| formula | symmetry | case | functional | remark | result |
|---|---|---|---|---|---|
| Pt5Zn4Ga | P4/mmm | (110) surface, 8.0 Å film | r²SCAN+SOC | doubtful | density of states N(E) averaged over approximately EF ± 0.2 eV 0.359 states/eV per atom |
| CrIr5 | - | film, in (10-10) orientation,, ~12 Å thick ({11-20} of the parent hexagonal lattice), outermost Ir replaced by Rh | r²SCAN | doubtful: a missing or small moment may come from starting with too little spin, or none | density of states N(E) averaged over approximately EF ± 0.2 eV 1.086 states/eV per atom |
| Mg2Rh3Ge2 | R-3m | - | OFR2 | - | density of states N(E) averaged over approximately EF ± 0.2 eV 0.468 states/eV per atom |
| VIr2 | I4_1/amd, No. 141 | (101) surface plane, 3.7 Å thick | PBEsol | - | density of states N(E) averaged over approximately EF ± 0.2 eV 0.866 states/eV per atom; maximum site-projected spin moment 0.000 μ_B |